Within r²SCAN, Y3Ni4Al2 in C2/m is found to have a D(E_F) of 0.59 per eV per atom.